{"formula": "LaGaTe3", "sg": "Cmcm", "xc": "r2SCAN+rVV10", "net magnetization [μB/atom]": 0.00}
{"formula": "Ti₃Mg₃O₈", "sg": "C2/c", "xc": "r2SCAN+U", "net magnetization [μB/atom]": 0.00}
{"formula": "BeHgO₂", "sg": "P2₁", "xc": "r2SCAN+rVV10", "volume per atom [Å³/atom]": 12.2}
{"formula": "Ir₂Co(101̄0) surface", "sg": "P6₃mc", "xc": "r²SCAN", "E_vac − EF [eV]": 5.27}
{"formula": "WNbGaS₅", "sg": "P3", "xc": "r2SCAN+rVV10", "theoretical density [g/cm³]": 5.38, "ΔE vs. competing phases [meV atom⁻¹]": 48, "cohesion energy [eV/atom]": 5.17}
{"formula": "Zr₃CsF₁₃(202̄5) surface", "sg": "R3̄m", "xc": "r2SCAN+rVV10", "surface energy γ [J m-2]": 0.37}
{"formula": "Nb3MoMn8Sn4", "sg": "Pm-3m", "case": "(110) surface", "xc": "r²SCAN", "surface energy γ [J m-2]": 1.32}
{"formula": "Ga₂ZnAs₂", "sg": "P3̄m1", "xc": "r2SCAN+rVV10", "net magnetization [μB/atom]": 0.00}
{"formula": "FeY₂S₄", "sg": "P1̄", "xc": "r2SCAN+rVV10", "volume per atom [Å³/atom]": 20.4}
{"formula": "TiMo6Se8", "sg": "R-3", "xc": "r²SCAN", "shear modulus G [GPa]": 33, "elastic modulus (E) [GPa]": 85}
{"formula": "TiCrSi2", "sg": "Cmce", "xc": "r²SCAN", "net magnetization [μB/atom]": 0.00}
{"formula": "Al₂ZnGeN₄", "sg": "Pmn2₁", "xc": "r²SCAN", "net magnetization [μB/atom]": 0.00}
{"formula": "Ga₂ZnSrS₅", "sg": "P2₁2₁2₁", "xc": "r²SCAN", "volume per atom [Å³/atom]": 23.4}
{"formula": "NiSc₂Ca", "sg": "P2₁/m", "xc": "r²SCAN", "remark": "the magnetic order is undecided", "largest local moment [μ_B]": 0.08, "μ_0M_s [T]": 0.01, "magnitude of the spin polarisation P at the Fermi energy [%]": 4}
{"formula": "CuCr4VOS7", "sg": "R3m", "case": "(11-20) surface", "xc": "r²SCAN", "surface energy γ [J m-2]": 0.90}
{"formula": "B₃AsP₂", "sg": "Imm2", "xc": "r2SCAN+rVV10", "compression modulus [GPa]": 162}